{"formula": "Li2GeO3", "sg": "Cmc21, orthorhombic", "xc": "HSE06", "HSE06 lattice thermal conductivity in the a direction at 300 K from the phonon BTE [W m-1 K-1]": 7.86, "phononic thermal conductivity κ_ph parallel to the crystallographic b axis at 300 K from the BTE at the HSE06 level [W m-1 K-1]": 9.91, "HSE06 lattice thermal conductivity κ_lat in the c direction at 300 K from the phonon Boltzmann equation [W m-1 K-1]": 14.12, "MFP below which phonons contribute 50% of κ_lat at 300 K (HSE06, BTE) [nm]": 47.5, "direction-averaged LTC in the isotopically pure limit at 300 K (phonon BTE at the HSE06 level) [W m-1 K-1]": 10.85, "τ_4ph⁻¹/τ_tot⁻¹ for heat-carrying phonons at T = 300 K (HSE06, Boltzmann equation) [%]": 7.4}
{"formula": "magnesium beryllium phosphide MgBe2P2", "sg": "P-3m1, trigonal", "xc": "HSE06", "HSE06 lattice thermal conductivity in the a direction at 300 K from the phonon BTE [W m-1 K-1]": 15.56, "phononic thermal conductivity κ_ph parallel to the crystallographic b axis at 300 K from the BTE at the HSE06 level [W m-1 K-1]": 15.56, "HSE06 lattice thermal conductivity κ_lat in the c direction at 300 K from the phonon Boltzmann equation [W m-1 K-1]": 10.95, "MFP below which phonons contribute 50% of κ_lat at 300 K (HSE06, BTE) [nm]": 17.8, "direction-averaged LTC in the isotopically pure limit at 300 K (phonon BTE at the HSE06 level) [W m-1 K-1]": 14.43, "τ_4ph⁻¹/τ_tot⁻¹ for heat-carrying phonons at T = 300 K (HSE06, Boltzmann equation) [%]": 11.5}
{"formula": "indium aluminum sulfide InAlS3", "sg": "P61, hexagonal", "xc": "HSE06", "HSE06 lattice thermal conductivity in the a direction at 300 K from the phonon BTE [W m-1 K-1]": 3.50, "phononic thermal conductivity κ_ph parallel to the crystallographic b axis at 300 K from the BTE at the HSE06 level [W m-1 K-1]": 3.50, "HSE06 lattice thermal conductivity κ_lat in the c direction at 300 K from the phonon Boltzmann equation [W m-1 K-1]": 4.50, "MFP below which phonons contribute 50% of κ_lat at 300 K (HSE06, BTE) [nm]": 158.1, "direction-averaged LTC in the isotopically pure limit at 300 K (phonon BTE at the HSE06 level) [W m-1 K-1]": 3.85, "τ_4ph⁻¹/τ_tot⁻¹ for heat-carrying phonons at T = 300 K (HSE06, Boltzmann equation) [%]": 8.3}
{"formula": "strontium aluminum arsenide Sr3Al2As4", "sg": "C2/c, monoclinic", "xc": "HSE06", "HSE06 lattice thermal conductivity in the a direction at 300 K from the phonon BTE [W m-1 K-1]": 1.75, "phononic thermal conductivity κ_ph parallel to the crystallographic b axis at 300 K from the BTE at the HSE06 level [W m-1 K-1]": 1.83, "HSE06 lattice thermal conductivity κ_lat in the c direction at 300 K from the phonon Boltzmann equation [W m-1 K-1]": 1.48, "MFP below which phonons contribute 50% of κ_lat at 300 K (HSE06, BTE) [nm]": 31.1, "direction-averaged LTC in the isotopically pure limit at 300 K (phonon BTE at the HSE06 level) [W m-1 K-1]": 1.69, "τ_4ph⁻¹/τ_tot⁻¹ for heat-carrying phonons at T = 300 K (HSE06, Boltzmann equation) [%]": 11.1}
{"formula": "Cd2Si2As3P", "sg": "C2", "xc": "HSE06", "HSE06 lattice thermal conductivity in the a direction at 300 K from the phonon BTE [W m-1 K-1]": 8.43, "phononic thermal conductivity κ_ph parallel to the crystallographic b axis at 300 K from the BTE at the HSE06 level [W m-1 K-1]": 9.10, "HSE06 lattice thermal conductivity κ_lat in the c direction at 300 K from the phonon Boltzmann equation [W m-1 K-1]": 9.80, "MFP below which phonons contribute 50% of κ_lat at 300 K (HSE06, BTE) [nm]": 320.9, "direction-averaged LTC in the isotopically pure limit at 300 K (phonon BTE at the HSE06 level) [W m-1 K-1]": 9.32, "τ_4ph⁻¹/τ_tot⁻¹ for heat-carrying phonons at T = 300 K (HSE06, Boltzmann equation) [%]": 13.2}
{"formula": "Sr3MgGeN4", "sg": "Pnna", "xc": "HSE06", "HSE06 lattice thermal conductivity in the a direction at 300 K from the phonon BTE [W m-1 K-1]": 3.74, "phononic thermal conductivity κ_ph parallel to the crystallographic b axis at 300 K from the BTE at the HSE06 level [W m-1 K-1]": 3.95, "HSE06 lattice thermal conductivity κ_lat in the c direction at 300 K from the phonon Boltzmann equation [W m-1 K-1]": 3.02, "MFP below which phonons contribute 50% of κ_lat at 300 K (HSE06, BTE) [nm]": 33.3, "direction-averaged LTC in the isotopically pure limit at 300 K (phonon BTE at the HSE06 level) [W m-1 K-1]": 3.65, "τ_4ph⁻¹/τ_tot⁻¹ for heat-carrying phonons at T = 300 K (HSE06, Boltzmann equation) [%]": 4.6}
{"formula": "copper magnesium indium telluride CuMgInTe3", "sg": "Cm, monoclinic", "xc": "HSE06", "HSE06 lattice thermal conductivity in the a direction at 300 K from the phonon BTE [W m-1 K-1]": 4.98, "phononic thermal conductivity κ_ph parallel to the crystallographic b axis at 300 K from the BTE at the HSE06 level [W m-1 K-1]": 6.98, "HSE06 lattice thermal conductivity κ_lat in the c direction at 300 K from the phonon Boltzmann equation [W m-1 K-1]": 4.86, "MFP below which phonons contribute 50% of κ_lat at 300 K (HSE06, BTE) [nm]": 104.7, "direction-averaged LTC in the isotopically pure limit at 300 K (phonon BTE at the HSE06 level) [W m-1 K-1]": 5.76, "τ_4ph⁻¹/τ_tot⁻¹ for heat-carrying phonons at T = 300 K (HSE06, Boltzmann equation) [%]": 17.5}
{"formula": "K2SiAs2", "sg": "Ibam, orthorhombic", "xc": "HSE06", "HSE06 lattice thermal conductivity in the a direction at 300 K from the phonon BTE [W m-1 K-1]": 0.93, "phononic thermal conductivity κ_ph parallel to the crystallographic b axis at 300 K from the BTE at the HSE06 level [W m-1 K-1]": 0.77, "HSE06 lattice thermal conductivity κ_lat in the c direction at 300 K from the phonon Boltzmann equation [W m-1 K-1]": 2.51, "MFP below which phonons contribute 50% of κ_lat at 300 K (HSE06, BTE) [nm]": 16.4, "direction-averaged LTC in the isotopically pure limit at 300 K (phonon BTE at the HSE06 level) [W m-1 K-1]": 1.42, "τ_4ph⁻¹/τ_tot⁻¹ for heat-carrying phonons at T = 300 K (HSE06, Boltzmann equation) [%]": 12.4}
{"formula": "CaSnGeO5", "sg": "C2/c", "xc": "HSE06", "HSE06 lattice thermal conductivity in the a direction at 300 K from the phonon BTE [W m-1 K-1]": 2.10, "phononic thermal conductivity κ_ph parallel to the crystallographic b axis at 300 K from the BTE at the HSE06 level [W m-1 K-1]": 1.78, "HSE06 lattice thermal conductivity κ_lat in the c direction at 300 K from the phonon Boltzmann equation [W m-1 K-1]": 2.08, "MFP below which phonons contribute 50% of κ_lat at 300 K (HSE06, BTE) [nm]": 4.0, "direction-averaged LTC in the isotopically pure limit at 300 K (phonon BTE at the HSE06 level) [W m-1 K-1]": 2.09, "τ_4ph⁻¹/τ_tot⁻¹ for heat-carrying phonons at T = 300 K (HSE06, Boltzmann equation) [%]": 21.1}
{"formula": "CuAu-ordered Ga2AsP", "observed": "GaP0.5As0.5 (alloy, F-43m): thermal conductivity = 0.14 W/(cm K) (polycrystal, 273 K, Te-, Se- or Si-doped, n = 2-4e18 cm-3)", "xc": "HSE06", "HSE06 lattice thermal conductivity in the a direction at 300 K from the phonon BTE [W m-1 K-1]": 48.51, "phononic thermal conductivity κ_ph parallel to the crystallographic b axis at 300 K from the BTE at the HSE06 level [W m-1 K-1]": 48.51, "HSE06 lattice thermal conductivity κ_lat in the c direction at 300 K from the phonon Boltzmann equation [W m-1 K-1]": 41.28, "MFP below which phonons contribute 50% of κ_lat at 300 K (HSE06, BTE) [nm]": 449.8, "direction-averaged LTC in the isotopically pure limit at 300 K (phonon BTE at the HSE06 level) [W m-1 K-1]": 47.30, "τ_4ph⁻¹/τ_tot⁻¹ for heat-carrying phonons at T = 300 K (HSE06, Boltzmann equation) [%]": 8.1}
{"formula": "chalcopyrite ZnSiAs2", "observed": "thermal conductivity = 14 W/(m K) (298 K), thermal conductivity = 0.14 W/(cm K), or 14 W/(m K) (300 K)", "xc": "HSE06", "HSE06 lattice thermal conductivity in the a direction at 300 K from the phonon BTE [W m-1 K-1]": 21.24, "phononic thermal conductivity κ_ph parallel to the crystallographic b axis at 300 K from the BTE at the HSE06 level [W m-1 K-1]": 21.24, "HSE06 lattice thermal conductivity κ_lat in the c direction at 300 K from the phonon Boltzmann equation [W m-1 K-1]": 20.70, "MFP below which phonons contribute 50% of κ_lat at 300 K (HSE06, BTE) [nm]": 271.6, "direction-averaged LTC in the isotopically pure limit at 300 K (phonon BTE at the HSE06 level) [W m-1 K-1]": 21.85, "τ_4ph⁻¹/τ_tot⁻¹ for heat-carrying phonons at T = 300 K (HSE06, Boltzmann equation) [%]": 9.0}
{"formula": "CdSnSbP", "sg": "Cc", "xc": "HSE06", "HSE06 lattice thermal conductivity in the a direction at 300 K from the phonon BTE [W m-1 K-1]": 7.10, "phononic thermal conductivity κ_ph parallel to the crystallographic b axis at 300 K from the BTE at the HSE06 level [W m-1 K-1]": 6.58, "HSE06 lattice thermal conductivity κ_lat in the c direction at 300 K from the phonon Boltzmann equation [W m-1 K-1]": 7.00, "MFP below which phonons contribute 50% of κ_lat at 300 K (HSE06, BTE) [nm]": 231.0, "direction-averaged LTC in the isotopically pure limit at 300 K (phonon BTE at the HSE06 level) [W m-1 K-1]": 7.20, "τ_4ph⁻¹/τ_tot⁻¹ for heat-carrying phonons at T = 300 K (HSE06, Boltzmann equation) [%]": 13.0}